Relaxed structures from a DFT study of Ga on Si's site near the interface of SiO2 on the polar faces of GaN

They can include metastable forms and reference structures, such as a clean host or a free molecule. Learned potentials proposed many of the starting structures, and made any amorphous part.

A periodic cell (Ga159H12N150O146Si65, charge -1), relaxed in HSE06:
532
Lattice="11.0371 11.4701 0 -11.9201 11.4701 0 0.483 -0.349 25.1699" pbc="T T T"
N -9.173 8.859 0.45
N -3.009 7.215 0.499
N -3.461 18.682 0.521
N 2.331 8.815 0.62
N -6.884 11.124 0.619
N -2.101 4.183 0.726
N -6.062 8.022 0.697
N 5.414 8.006 0.736
N 4.585 11.117 0.653
N -2.537 15.665 0.716
N 2.783 17.216 0.73
N -0.322 17.962 0.734
N 3.229 5.726 0.761
N 0.129 6.466 0.755
N -0.748 9.574 0.818
N -3.751 10.361 0.849
N -5.67 16.354 0.77
N 5.81 16.363 0.757
N -1.212 21.042 0.84
N -1.17 1.191 0.93
N 1.01 3.466 0.876
N 7.712 10.355 0.873
N -10.031 11.937 0.862
N 1.466 11.958 0.862
N -1.602 12.669 0.92
N -4.721 13.402 0.911
N 6.753 13.399 0.92
N 0.572 14.955 0.871
N -7.809 14.192 0.986
N 3.677 14.202 0.999
Ga -1.195 7.745 1.238
Ga -7.4 9.356 1.225
Ga -3.459 5.449 1.263
Ga 1.88 7.067 1.32
Ga 7.193 8.549 1.346
Ga -4.264 8.552 1.318
Ga 4.061 9.342 1.282
Ga -10.451 10.096 1.325
Ga 1.064 10.094 1.287
Ga -3.906 16.911 1.276
Ga 1.441 18.542 1.275
Ga -1.669 19.214 1.263
Ga -0.356 4.743 1.379
Ga 4.995 6.203 1.404
Ga -5.154 11.588 1.39
Ga 6.306 11.588 1.406
Ga -8.202 12.357 1.367
Ga 3.275 12.36 1.386
Ga -2.937 13.907 1.442
Ga 2.326 15.473 1.448
Ga -0.794 16.218 1.374
Ga 4.561 17.683 1.376
Ga 0.56 1.707 1.513
Ga -2.507 2.437 1.455
Ga 2.761 3.996 1.459
Ga -2.003 10.89 1.48
Ga 9.447 10.892 1.507
Ga 0.134 13.177 1.5
Ga -6.04 14.659 1.539
Ga 5.443 14.668 1.535
N -1.225 7.783 3.247
N -7.388 9.323 3.226
N -0.336 4.721 3.342
N -3.419 5.505 3.26
N -6.493 6.265 3.318
N 4.987 6.256 3.344
N 1.897 7.034 3.307
N -4.287 8.541 3.276
N 7.192 8.538 3.3
N 4.107 9.323 3.281
N 1.02 10.084 3.292
N -8.243 12.362 3.346
N -0.775 16.203 3.331
N -3.861 16.971 3.269
N 1.456 18.525 3.258
N -1.67 19.251 3.254
N 0.579 21.544 3.288
N 0.581 1.679 3.434
N 2.766 3.975 3.393
N -2.059 10.85 3.411
N 9.416 10.848 3.431
N -5.168 11.594 3.351
N 6.311 11.597 3.368
N 3.24 12.368 3.364
N 0.141 13.157 3.429
N -2.97 13.915 3.397
N 8.508 13.912 3.406
N 2.325 15.459 3.383
N -6.053 14.663 3.453
N 5.428 14.671 3.451
Ga 0.115 6.525 3.913
Ga -2.965 7.27 3.931
Ga -6.061 8.057 3.919
Ga 5.416 8.05 3.948
Ga -9.13 8.822 3.933
Ga 2.342 8.823 3.932
Ga -0.728 9.548 3.939
Ga -0.322 18 3.908
Ga -3.413 18.735 3.946
Ga -1.193 1.174 4.031
Ga 0.996 3.477 4.008
Ga -2.107 4.247 3.968
Ga -5.16 5.007 3.98
Ga 3.215 5.769 3.972
Ga -3.836 10.319 3.962
Ga 7.633 10.318 3.981
Ga -6.933 11.082 3.962
Ga 4.546 11.085 3.984
Ga -10.01 11.85 3.971
Ga 1.466 11.849 3.968
Ga -1.63 12.642 4.017
Ga -4.728 13.373 4.012
Ga 6.747 13.377 4.018
Ga -7.837 14.151 4.012
Ga 3.642 14.158 4.009
Ga 0.557 14.949 3.999
Ga -2.546 15.715 3.967
Ga -5.604 16.469 3.991
Ga 2.775 17.249 3.951
Ga -1.179 21.015 3.951
N 0.996 3.462 5.941
N -2.111 4.247 5.921
N -5.175 5.008 5.929
N 3.231 5.759 5.918
N 0.121 6.521 5.891
N -2.975 7.28 5.899
N 5.429 8.047 5.919
N -6.053 8.054 5.895
N -9.128 8.831 5.896
N 2.349 8.83 5.906
N -0.733 9.558 5.902
N -3.843 10.324 5.922
N 7.636 10.323 5.938
N -6.933 11.09 5.928
N 4.547 11.093 5.947
N -10.026 11.851 5.926
N 1.452 11.855 5.928
N -4.746 13.386 5.95
N 0.554 14.937 5.932
N -2.549 15.717 5.919
N -5.614 16.471 5.939
N 2.786 17.239 5.898
N -0.315 17.996 5.882
N -3.413 18.747 5.91
N -1.172 21.027 5.906
N -1.635 12.635 5.969
N 9.844 12.634 5.979
N 6.732 13.388 5.955
N -7.843 14.162 5.963
N 3.635 14.17 5.961
Ga -0.334 4.733 6.533
Ga 1.904 7.039 6.503
Ga -1.21 7.794 6.534
Ga -2.064 10.819 6.537
Ga 9.415 10.819 6.546
Ga -2.98 13.922 6.533
Ga 8.497 13.925 6.537
Ga -0.773 16.204 6.529
Ga 1.464 18.511 6.504
Ga -1.65 19.262 6.539
Ga 0.594 1.673 6.569
Ga 2.749 3.993 6.563
Ga -3.426 5.514 6.588
Ga 4.985 6.269 6.581
Ga -4.29 8.549 6.562
Ga 7.189 8.546 6.576
Ga -7.366 9.311 6.57
Ga 4.11 9.31 6.575
Ga 1.014 10.082 6.569
Ga -5.163 11.598 6.563
Ga 6.315 11.601 6.572
Ga -8.269 12.362 6.556
Ga 3.207 12.367 6.554
Ga 0.151 13.144 6.56
Ga -6.061 14.686 6.558
Ga 5.416 14.692 6.552
Ga 2.307 15.47 6.552
Ga -3.866 16.979 6.595
Ga 4.542 17.746 6.567
Ga 0.573 21.551 6.575
N 1.927 7.042 8.434
N 1.484 18.517 8.433
N 0.607 1.666 8.526
N 2.716 4.007 8.504
N -0.339 4.713 8.478
N 4.989 6.269 8.544
N -1.219 7.797 8.49
N -4.283 8.556 8.53
N 7.199 8.554 8.541
N -7.353 9.313 8.548
N 1.013 10.091 8.55
N -2.047 10.81 8.49
N 9.436 10.808 8.496
N -5.157 11.606 8.521
N 6.324 11.608 8.528
N -8.279 12.369 8.508
N 3.199 12.372 8.507
N 0.162 13.139 8.52
N -3 13.923 8.463
N 8.48 13.924 8.465
N -6.077 14.697 8.506
N 5.402 14.701 8.5
N 2.273 15.484 8.493
N -0.782 16.186 8.474
N 4.545 17.743 8.531
N -1.658 19.268 8.494
N -3.448 5.51 8.554
N 4.128 9.313 8.554
N -3.889 16.977 8.56
N 0.573 21.56 8.552
Ga 0.157 6.52 8.995
Ga -1.653 12.641 9.005
Ga 9.826 12.642 9.009
Ga 3.605 14.2 9.048
Ga -0.284 17.989 8.998
Ga -2.108 4.222 9.124
Ga 2.331 8.793 9.133
Ga -6.933 11.131 9.117
Ga 4.545 11.132 9.116
Ga -4.756 13.416 9.123
Ga 6.722 13.42 9.121
Ga -7.872 14.196 9.059
Ga -2.549 15.689 9.125
Ga 1.89 20.265 9.139
Ga 0.973 3.458 9.185
Ga 3.212 5.771 9.176
Ga -2.969 7.284 9.191
Ga -6.018 8.024 9.198
Ga 5.46 8.023 9.204
Ga -0.734 9.543 9.197
Ga -3.806 10.339 9.159
Ga 7.675 10.339 9.161
Ga -10.014 11.864 9.225
Ga 1.463 11.865 9.216
Ga 0.532 14.93 9.177
Ga -5.657 16.453 9.242
Ga 5.821 16.457 9.232
Ga 2.771 17.243 9.17
Ga -3.409 18.751 9.197
Ga -1.173 21.013 9.205
N 0.22 6.522 10.861
N -1.689 12.654 10.883
N 9.79 12.655 10.885
N -7.935 14.228 10.942
N 3.54 14.233 10.929
N -0.223 17.991 10.864
N -2.125 4.209 11.062
N 3.225 5.765 11.099
N 2.373 8.8 11.081
N -3.74 10.369 11.107
N 7.743 10.369 11.106
N -6.947 11.15 11.098
N 4.532 11.153 11.099
N -4.797 13.425 11.071
N 6.682 13.431 11.068
N -2.567 15.675 11.064
N 2.782 17.238 11.094
N 1.93 20.273 11.088
N 0.893 3.43 11.209
N -2.973 7.273 11.169
N -5.996 8.052 11.218
N 5.483 8.053 11.224
N -0.692 9.487 11.235
N 0.452 14.901 11.2
N 5.771 16.43 11.245
N -3.411 18.739 11.173
N -1.13 20.957 11.248
N -9.992 11.876 11.281
N 1.485 11.878 11.275
N -5.707 16.426 11.257
Ga -7.351 9.341 11.459
Ga 4.126 9.343 11.459
Ga -0.379 4.847 11.597
Ga 8.478 13.889 11.65
Ga -0.82 16.313 11.597
Ga 0.432 1.575 11.697
Ga -1.133 7.599 11.657
Ga -1.942 10.908 11.665
Ga 9.538 10.911 11.666
Ga -5.124 11.63 11.687
Ga 6.357 11.634 11.676
Ga -8.175 12.517 11.723
Ga 3.301 12.521 11.712
Ga -0.009 13.045 11.683
Ga -3.001 13.883 11.652
Ga -6.203 14.588 11.715
Ga 5.273 14.595 11.702
Ga -1.574 19.067 11.662
Ga 2.714 3.998 11.782
Ga -3.462 5.452 11.761
Ga 1.892 7.001 11.774
Ga 2.271 15.469 11.775
Ga -3.903 16.919 11.766
Ga 1.449 18.471 11.774
Ga -4.211 8.622 11.875
Ga 7.27 8.622 11.871
Ga 1.091 10.032 11.899
Ga 0.653 21.506 11.919
Ga 4.908 6.271 11.96
Ga 4.467 17.74 11.951
O -0.859 6.055 13.046
O -1.296 17.511 13.051
O -0.973 11.795 13.171
O 10.529 11.82 13.169
O -7.039 13.521 13.196
O 4.43 13.551 13.181
H 2.727 3.929 13.311
H 1.674 6.932 13.288
H 2.278 15.406 13.305
H 1.226 18.413 13.287
O -5.288 11.31 13.426
O 6.221 11.325 13.417
O -2.979 13.464 13.415
O 8.511 13.476 13.413
O -3.296 5.31 13.55
O 1.457 9.743 13.638
O -3.735 16.774 13.555
O -4.088 8.95 13.667
O 7.414 8.955 13.659
O -10.008 9.777 13.667
O 4.768 6.406 13.784
O 4.33 17.857 13.776
Si -1.88 5.591 14.235
Si -2.103 12.398 14.237
Si 9.391 12.414 14.234
Si -2.317 17.045 14.239
Si -4.419 10.366 14.386
Si 7.087 10.373 14.372
O -2.997 11.131 14.729
O 8.514 11.13 14.712
Si -6.968 13.891 14.799
Si 4.507 13.921 14.782
Si 2.369 9.497 14.925
O 3.56 10.616 14.877
O -5.874 15.105 14.876
O 5.606 15.128 14.865
O 2.703 19.548 14.916
O -1.33 4.266 14.951
O 3.115 8.064 14.955
Si -9.104 9.496 14.953
O -7.943 10.639 14.981
O -1.779 15.718 14.959
Si 3.909 6.669 15.127
Si 3.469 18.14 15.112
O 2.814 5.466 15.317
O -1.876 6.836 15.267
O -8.422 14.366 15.312
O 3.062 14.397 15.325
O 2.354 16.956 15.305
O -2.306 18.286 15.278
O -1.344 13.147 15.45
O -0.901 1.693 15.454
O 0.976 3.498 15.676
O -5.386 10.244 15.694
O 6.111 10.256 15.671
O -6.496 12.668 15.729
O 4.987 12.676 15.667
O 0.531 14.961 15.678
Si -0.591 3.216 15.924
Si 2.49 4.005 15.922
Si 4.737 11.09 15.895
Si -1.036 14.667 15.928
Si 2.036 15.497 15.923
O -4.13 5.852 16.019
Si -6.744 11.082 15.98
O -4.563 17.304 16.026
Si -5.155 15.78 16.164
Si 6.324 15.796 16.157
O 1.504 9.642 16.264
O 1.084 21.036 16.312
Si -2.978 6.948 16.431
Si -3.414 18.404 16.434
O -6.715 6.771 16.527
O 4.771 6.765 16.537
O -3.314 8.519 16.666
O 8.18 8.511 16.65
O -4.025 14.765 16.7
O 7.457 14.785 16.693
O -1.03 9.899 16.792
O -1.426 21.317 16.841
O -6.304 15.901 17.301
O 5.171 15.911 17.294
O 4.208 10.854 17.391
O -1.135 3.365 17.457
O 2.638 4.07 17.505
Si 0.439 9.601 17.45
Si 9.015 9.641 17.474
Si -2.481 9.664 17.474
O -7.226 10.817 17.498
O -1.583 14.805 17.463
O 2.159 15.6 17.505
Si 0.038 21.05 17.512
O 8.123 10.975 17.645
O -3.417 10.968 17.68
O -2.384 6.455 17.848
Si 4.812 17.399 17.847
Si 5.249 5.917 17.856
O -2.826 17.929 17.862
Si -2.663 3.214 18.034
Si -3.112 14.664 18.042
O 0.439 8.135 18.163
O 0.074 19.627 18.302
O -10.603 10.785 18.536
O 0.83 10.786 18.494
O -4.894 6.423 18.675
O 6.582 6.411 18.685
O -3.366 13.284 18.818
O 8.146 13.291 18.794
Si 2.715 4.849 18.9
O 4.041 5.788 18.911
Si 4.429 11.33 18.918
Si 7.564 11.795 18.943
Si 2.288 16.334 18.919
O 3.604 17.286 18.907
O -2.081 9.235 18.987
O 9.363 9.199 18.996
Si -7.053 11.298 19.034
Si -3.926 11.782 19.001
O 5.975 11.776 19.044
O -3.133 4.361 19.085
O 1.416 5.785 19.114
Si -3.359 5.969 19.05
O -3.571 15.823 19.086
Si -3.804 17.429 19.056
O -5.513 11.744 19.188
O 3.558 12.672 19.196
O 0.998 17.266 19.214
O -7.946 12.632 19.279
Si 0.946 7.301 19.468
Si 0.531 18.765 19.599
O 4.033 10.071 19.846
O 2.444 15.121 19.947
O 2.852 3.648 19.956
O 2.243 8.078 19.993
O -7.482 10.053 20.007
Si 0.757 11.31 20.034
Si -10.753 11.317 20.067
O 1.814 19.506 20.239
O 1.633 1.379 20.291
Si 9.399 10.106 20.345
O -3.32 11.084 20.334
O 8.12 11.083 20.296
O 1.227 12.847 20.252
Si -8.816 13.566 20.289
Si 2.698 13.559 20.252
O -2.895 6.638 20.429
Si -2.03 10.116 20.353
O -3.336 18.084 20.445
O -0.274 7.145 20.547
O -0.774 11.113 20.501
O 10.666 11.096 20.485
O -0.712 18.62 20.65
Si 2.906 9.339 20.78
Si -8.629 9.366 20.941
O 1.71 10.423 20.958
O -9.833 10.437 21.052
Si -1.704 7.365 21.264
Si -2.18 18.838 21.292
O -2 8.948 21.451
O -2.488 20.422 21.459
O 3.562 13.651 21.609
O -7.972 13.662 21.66
O 3.421 8.821 22.177
O -6.586 11.521 22.361
O 4.882 11.519 22.388
O -8.243 8.921 22.46
O -1.851 6.736 22.774
Si -7.105 12.962 22.813
Si 4.396 12.98 22.805
O -2.296 18.232 22.813
O 0.925 7.583 23.438
O -5.757 8.966 23.425
O 4.938 4.517 23.524
O 5.724 8.964 23.494
O 5.634 13.741 23.536
O 4.49 15.969 23.515
O 0.69 19.122 23.531
O -0.41 4.548 23.573
O 2.336 5.002 23.624
O -5.897 13.731 23.575
O -2.123 13.712 23.637
O -0.87 16.091 23.555
O 1.896 16.526 23.573
O -1.729 2.216 23.653
O -3.105 4.429 23.665
O -4.503 6.575 23.658
O 6.957 6.569 23.688
Ga 2.412 8.565 23.668
O -3.555 15.89 23.658
O 1.103 1.169 23.754
O -3.149 8.641 23.827
O 8.314 8.638 23.849
O 1.79 10.283 23.817
Ga -5.876 10.707 23.792
O -1.571 10.673 23.834
Ga 5.561 10.703 23.824
O -4.134 11.222 23.823
O 0.699 12.717 23.793
O 3.833 18.396 23.823
Si 1.862 20.169 23.79
Ga 0.755 5.886 23.921
O 4.247 6.925 23.863
Si -2.94 7.052 23.922
O -9.806 10.203 23.885
O 9.886 10.651 23.857
O 7.317 11.218 23.851
Ga 0.332 17.371 23.945
O -8.241 12.532 23.957
O 3.257 12.654 23.967
Ga -5.317 15.488 23.985
Ga 6.17 15.483 23.968
Si -3.407 18.524 23.953
Ga -0.64 0.888 24.125
Si -1.689 3.757 24.072
Si 3.773 5.38 24.138
Si -5.737 7.565 24.099
Si 5.719 7.558 24.141
Ga -1.036 12.372 24.11
Si -2.124 15.248 24.062
Si 3.342 16.865 24.105
Si -3.025 10.173 24.249
Si 8.42 10.168 24.273
Si -9.61 11.752 24.275
Si 1.916 11.783 24.251
H 1.506 3.082 25.023
H -0.29 9.317 24.967
H 1.066 14.529 25.02
H -0.791 20.816 24.996
H -4.265 13.021 25.057
H 7.21 13.013 25.066
H -7.25 13.864 25.142
H 4.202 13.846 25.152
